Calculated properties

Q: What does HSE06 on r²SCAN+rVV10 geometries give for a free-standing (110) film of 4 cation layers cut from tetragonal (P42/nmc) HfO2 (indexed on a 3.6 × 3.6 × 5.2 Å cell, in-plane lattice relaxed, with areas as cut, bare, held to its symmetry) (remark: not checked against measurements; keeps its phase only while its symmetry is held; the k-mesh can miss a band edge)?
A: The ionisation energy (mean of both faces) is 8.42 eV, the electron affinity (mean of both faces) is 3.67 eV and the calculated band gap (counting any surface states) is 4.75 eV.